Formula; Symmetry; Case; Method; Remark; Result
β-Ga2O3; -; Ga-site Fe adjacent to Ga-site In, charge 0, spin 5/2, on the Ga site with 6 O at a mean 2.00 Å and the Ga site with 6 O at a mean 2.00 Å, about C1 symmetry, nucleus: O with 2 Ga at 1.83 to 1.94 Å and 1 Fe at 1.95 Å, 1.95 Å from the atom with the most spin; r2SCAN on HSE06 geometries; in a test radical the isotropic part was over 25% off the all-electron value; "isotropic ¹⁷O hyperfine coupling a -15.9 MHz; axial ¹⁷O hyperfine coupling b (A∥ = a + 2b) -2.59 MHz"
hexagonal La2O3; P-3m1, No. 164; O-site F adjacent to La-site Sr, charge +1, spin 1/2, on the O site with 6 La at a mean 2.73 Å, about C1 symmetry, nucleus: O with 5 La at 2.79 to 2.83 Å, 1 Sr at 2.83 Å and 6 O at 2.98 to 3.19 Å, with the most spin; hybrid DFT (HSE06); a lower, rearranged state exists; "isotropic ¹⁷O hyperfine coupling a -36.0 MHz; axial ¹⁷O hyperfine coupling b (A∥ = a + 2b) -122 MHz; quadrupole coupling eQVzz/h of ¹⁷O -15.8 MHz; field-gradient asymmetry η 0.02; net spin on the atom (in its Voronoi cell) 0.865 electrons; net s spin on the atom (in its PAW sphere) 0.011 electrons"
HfO4Zr; Pc, No. 7; Hf-site Al adjacent to Hf-site Sc, polar orthorhombic phase, Hf and Zr in alternate (001) planes, charge -1, spin 1/2, about C1 symmetry, nucleus: O with 1 Sc at 2.04 Å, 1 Zr at 2.11 Å and 1 Hf at 2.16 Å, 2.81 Å from the atom with the most spin; DD-PBE0 on HSE06 geometries; this charge is never the stable one; "isotropic ¹⁷O hyperfine coupling a -7.57 MHz; axial ¹⁷O hyperfine coupling b (A∥ = a + 2b) -6.39 MHz; quadrupole coupling eQVzz/h of ¹⁷O 1.43 MHz; net spin on the atom (in its Voronoi cell) 0.036 electrons"
α-Al2O3; R-3c, No. 167; Al-site Ga adjacent to Al-site Ga, charge -1, spin 1/2, about C1 symmetry, nucleus: O with 3 Al at 1.81 to 1.92 Å and 1 Ga at 2.00 Å, 2.0 Å from the atom with the most spin; PBEsol on HSE06 geometries; this charge is never the stable one; "isotropic ¹⁷O hyperfine coupling a -149 MHz; axial ¹⁷O hyperfine coupling b (A∥ = a + 2b) -14.1 MHz; quadrupole coupling eQVzz/h of ¹⁷O 1.79 MHz; net spin on the atom (in its Voronoi cell) 0.099 electrons"
cubic Y2O3; Ia-3; Ge on Y's site next to a vacancy of Y, charge -1, spin 1/2, on the Y site with 6 O at a mean 2.28 Å and the Y site with 6 O at a mean 2.28 Å, about C1 symmetry, nucleus: O with 2 Y at 2.21 to 2.22 Å, with the most spin; hybrid DFT (HSE06); this charge is never the stable one; "isotropic ¹⁷O hyperfine coupling a -36.8 MHz; axial ¹⁷O hyperfine coupling b (A∥ = a + 2b) -129 MHz; quadrupole coupling eQVzz/h of ¹⁷O -16.2 MHz; field-gradient asymmetry η 0.03; net spin on the atom (in its Voronoi cell) 0.900 electrons; net s spin on the atom (in its PAW sphere) 0.011 electrons"
alpha-quartz O2Si; -; O-site C adjacent to O-site S, charge +1, spin 1/2, about C1 symmetry, nucleus: O with 2 Si at 1.58 to 1.63 Å, 3.98 Å from the atom with the most spin; PBEsol on HSE06 geometries; -; "isotropic ¹⁷O hyperfine coupling a -5.06 MHz; axial ¹⁷O hyperfine coupling b (A∥ = a + 2b) -2.61 MHz; quadrupole coupling eQVzz/h of ¹⁷O -5.07 MHz; net spin on the atom (in its Voronoi cell) 0.015 electrons"
m-O2Zr; -; Zr-site Rh, charge -2, spin 1/2, about C1 symmetry, nucleus: O with 3 Zr at 2.11 to 2.23 Å and 1 Rh at 2.19 Å, 2.19 Å from the atom with the most spin; PBEsol on HSE06 geometries; this charge is never the stable one; "isotropic ¹⁷O hyperfine coupling a -22.4 MHz; axial ¹⁷O hyperfine coupling b (A∥ = a + 2b) -2.63 MHz; quadrupole coupling eQVzz/h of ¹⁷O -2.80 MHz; net spin on the atom (in its Voronoi cell) 0.020 electrons"
monoclinic HfO2; -; Hf-site Zr adjacent to H in an interstitial position, charge 0, spin 1/2, about C1 symmetry, nucleus: O with 3 Hf at 2.13 to 2.21 Å and 1 Zr at 2.21 Å, 2.21 Å from the atom with the most spin; r2SCAN on HSE06 geometries; "this charge is never the stable one; in a test radical the isotropic part was over 25% off the all-electron value"; "isotropic ¹⁷O hyperfine coupling a -3.68 MHz; axial ¹⁷O hyperfine coupling b (A∥ = a + 2b) -2.96 MHz"
rutile O2Ti; P42/mnm, No. 136; O-site F adjacent to Ti-site Mg, charge 0, spin 1/2, about C1 symmetry, nucleus: O with 3 Ti at 1.93 to 2.00 Å, 2.71 Å from the atom with the most spin, mean of 2 alike; DD-PBE0 on HSE06 geometries; this charge is never the stable one; "isotropic ¹⁷O hyperfine coupling a -3.33 MHz; axial ¹⁷O hyperfine coupling b (A∥ = a + 2b) -4.91 MHz; quadrupole coupling eQVzz/h of ¹⁷O 1.34 MHz; net spin on the atom (in its Voronoi cell) 0.027 electrons"
MgO; -; Mg-site Sc adjacent to Mg-site Ti, charge 0, spin 3/2, about C2v symmetry, nucleus: O with 5 Mg at 2.03 to 2.11 Å and 1 Ti at 2.21 Å, 2.21 Å from the atom with the most spin, mean of 2 alike; hybrid DFT (HSE06); -; "isotropic ¹⁷O hyperfine coupling a 0.42 MHz; axial ¹⁷O hyperfine coupling b (A∥ = a + 2b) 1.17 MHz; quadrupole coupling eQVzz/h of ¹⁷O -0.25 MHz; field-gradient asymmetry η 0.66; net spin on the atom (in its Voronoi cell) 0.060 electrons; net p spin on the atom (in its PAW sphere) 0.014 electrons"
rutile GeO2; -; Ge-site Cu, charge +1, spin 2, about C2v symmetry, nucleus: O with 3 Ge at 1.86 to 1.93 Å, 4.45 Å from the atom with the most spin, mean of 4 alike; hybrid DFT (HSE06); -; "isotropic ¹⁷O hyperfine coupling a -0.79 MHz; axial ¹⁷O hyperfine coupling b (A∥ = a + 2b) -1.38 MHz; quadrupole coupling eQVzz/h of ¹⁷O 7.63 MHz; field-gradient asymmetry η 0.09; net spin on the atom (in its Voronoi cell) 0.026 electrons; net s spin on the atom (in its PAW sphere) 0.001 electrons"
OZn; -; Zn-site Pd, charge +2, spin 1, about C3v symmetry, nucleus: O with 4 Zn at 1.94 to 1.98 Å, 4.97 Å from the atom with the most spin, mean of 6 alike; r2SCAN on HSE06 geometries; in a test radical the isotropic part was over 25% off the all-electron value; "isotropic ¹⁷O hyperfine coupling a -1.91 MHz; axial ¹⁷O hyperfine coupling b (A∥ = a + 2b) -1.50 MHz"
bixbyite In2O3; -; In-site Mg adjacent to In-site Mg, charge -1, spin 1/2, on the In site with 6 O at a mean 2.18 Å and the In site with 6 O at a mean 2.19 Å, about C1 symmetry, nucleus: O with 3 In at 2.14 to 2.20 Å and 1 Mg at 2.18 Å, 2.8 Å from the atom with the most spin; PBEsol on HSE06 geometries; this charge is never the stable one; "isotropic ¹⁷O hyperfine coupling a -1.50 MHz; axial ¹⁷O hyperfine coupling b (A∥ = a + 2b) -8.34 MHz; quadrupole coupling eQVzz/h of ¹⁷O 3.63 MHz; net spin on the atom (in its Voronoi cell) 0.051 electrons"
zircon-type HfO4Si; -; Si antisite on the Hf site adjacent to a Si antisite on the Hf site, charge +2, spin 1, about C1 symmetry, nucleus: O with 1 Si at 1.63 Å and 2 Hf at 2.12 to 2.33 Å, 4.45 Å from the atom with the most spin; hybrid DFT (HSE06); -; "isotropic ¹⁷O hyperfine coupling a -5.67 MHz; axial ¹⁷O hyperfine coupling b (A∥ = a + 2b) -5.18 MHz; quadrupole coupling eQVzz/h of ¹⁷O -2.59 MHz; field-gradient asymmetry η 0.80; net spin on the atom (in its Voronoi cell) 0.057 electrons; net s spin on the atom (in its PAW sphere) 0.002 electrons"
diamond (C); -; substitutional Ge dopant adjacent to a substitutional O dopant, charge -1, spin 1/2, about C1 symmetry, nucleus: O with 1 C at 1.31 Å and 1 Ge at 1.71 Å, part of the defect, 1.88 Å from the atom with the most spin; PBEsol on HSE06 geometries; -; "isotropic ¹⁷O hyperfine coupling a -170 MHz; axial ¹⁷O hyperfine coupling b (A∥ = a + 2b) -13.3 MHz; net spin on the atom (in its Voronoi cell) 0.103 electrons"
zircon (O4SiZr); -; Si-site P adjacent to Si-site P, charge +1, spin 1/2, about Cs symmetry, nucleus: O with 1 Si at 1.61 Å and 2 Zr at 2.19 to 2.21 Å, 2.21 Å from the atom with the most spin, mean of 2 alike; DD-PBE0 on HSE06 geometries; this charge is never the stable one; "isotropic ¹⁷O hyperfine coupling a 5.59 MHz; axial ¹⁷O hyperfine coupling b (A∥ = a + 2b) -2.14 MHz; net spin on the atom (in its Voronoi cell) 0.043 electrons"